Task: estimate the PBE result for a neutral missing aluminum atom (site 2 of 3) in rhombohedral Al₅ScN₆ (space group R3) (simulation box of 24 atoms).
Answer: total magnetization of the cell 3 μB and largest atomic spin magnetic moment 0.526 μB

Q: What does LDA give for a (100)-oriented surface of tetragonal Co₂CaP₂ (space group I4/mmm) (5.7 Å thick film)?
A: The magnetic moment per atom is 0.00 Bohr magnetons per atom.

Task: estimate the PBE+D3 result for Mg10ZnCdO12 (space group P-1) (remark: doubtful).
Answer: reciprocal of the direction-averaged inverse hole effective mass 1.966 m0

Task: estimate the r²SCAN result for orthorhombic Nb₂TaTi₂HfN₆ (space group Pmm2).
Answer: ΔEf -1.51 eV per atom

Task: estimate the PET-OMAD-S (machine-learned potential) result for orthorhombic PtTiSiGe (space group Pmc2₁) (remark: doubtful: it relaxed to a cell whose proportions differ from the given one's by over 8%).
Answer: polycrystalline shear modulus in the Voigt-Reuss-Hill approximation 60.85 GPa, Hill Young's modulus EH 160.5 GPa, Poisson's ratio νH in the Hill approximation 0.319, polycrystalline longitudinal elastic wave velocity vl 4.975 km s⁻¹, speed of sound (shear waves, polycrystal) 2.566 km s⁻¹ and Debye temperature from elastic constants 343.5 K

Q: What does WC give for a (112̄0)-oriented surface of trigonal GeSiCSn (space group P3m1) (7.4 Å thick film)?
A: The VBM depth below vacuum is 4.60 eV.

Q: What does PBEsol give for a (110)-oriented surface of orthorhombic NiFe₂ (space group Cmme) (5.8 Å thick film)?
A: The magnetic moment per atom is 2.02 Bohr magnetons per atom.

Q: What does PBEsol give for a (110)-oriented surface of cubic SnPdTh (space group F4̄3m) (9.5 Å thick film)?
A: The CBM depth below vacuum is 3.36 eV.

Q: What does PBEsol give for the (11-20) surface of InGaTe2 (space group R-3m) (8.5 Å film)?
A: The surface energy γ is 0.30 J m⁻².

Task: estimate the HSE06@PBE result for a sheet of Sb4Se3Te3 (space group Pmn21) (1 layer).
Answer: CBM depth below vacuum 3.91 eV

Q: What does GLLB-SC give for monoclinic ordered MoS₀.₇₅Se₁.₂₅ (space group Pm)?
A: The theoretical band gap Eg is 1.26 eV.

Q: What does HSE06 give for ZrSnS4 (space group P2/m)?
A: The theoretical band gap Eg is 0.47 eV.

Q: What does PBEsol give for a (112̄0)-oriented surface of hexagonal TiO₂ (space group P6₂22) (9.5 Å thick film)?
A: The CBM depth below vacuum is 4.22 eV.
In experiments on TiO2 (phase not stated), the electron affinity is 4.1 eV (from conduction band minimum versus vacuum).

Q: What does LDA give for monoclinic CrAlTi₃N₅ (space group Cm)?
A: The magnetic moment per atom is 0.11 Bohr magnetons per atom.

Q: What does PBE give for tetragonal AlYN₂ (space group P4/mmm)?
A: The polycrystalline shear modulus in the Voigt-Reuss-Hill approximation is 130.9 GPa, the Hill Young's modulus EH is 313.7 GPa, the C11 is 354.9 GPa, the C12 is 61.08 GPa, the C13 is 98.65 GPa and the C33 is 332.0 GPa.

Q: What does PBE give for orthorhombic HfCd₂O₄ (space group Pbam)?
A: The conduction-band effective mass is 0.23 m0.

Task: estimate the revPBE result for a (112̄0)-oriented surface of trigonal Zn₂Mg₂S₃Se (space group P3m1) (9.8 Å thick film).
Answer: theoretical smallest direct gap 2.678 eV

Task: estimate the r²SCAN result for tin replacing aluminum (site 2 of 3) in rhombohedral ordered Al₁.₅Ga₀.₅O₃ (space group R3) (Sn doping level: 16.7%).
Answer: lattice parameter a 4.948 Å, c lattice constant 13.22 Å, mean dopant-site bond length (CN = 6) 2.204 Å and relative change in volume per atom 6.423 %

Q: What does LDA give for a slab model of the (100) surface of ordered PtGe₀.₅Si₀.₅ (~8 Å slab cut parallel to the {110} planes of the tetragonal parent structure)?
A: The DOS near EF (about ±0.2 eV) is 0.293 states/eV per atom.

Task: estimate the PET-OMat-S (machine-learned potential) result for a (112̄0)-oriented surface of trigonal VNbN₂ (space group P3m1) (6.1 Å thick film).
Answer: surface energy γ 1.28 J m⁻²

Q: What does PBE+D3 give for the (110) surface of KRbAu2 (space group Fm-3m) (11.6 Å film) (remark: doubtful: the gap is so narrow that the bands may be crossed or inverted)?
A: The theoretical band gap Eg is 0.08 eV.

Q: What does PBEsol give for platinum replacing nickel in tetragonal NiCo₂Si₆ (space group I4/mmm) (substituted fraction x = 1/5)?
A: The DOS near EF (about ±0.4 eV) is 0.256 states/eV per atom.

Q: What does HSE06 give for the (11-20) surface of Al2NP (space group R3m) (6.9 Å film)?
A: The CBM depth below vacuum is 3.50 eV.

Q: What does HSE06+D3(BJ) give for In2Al2As3Sb (space group Pmm2)?
A: The theoretical band gap Eg is 1.26 eV.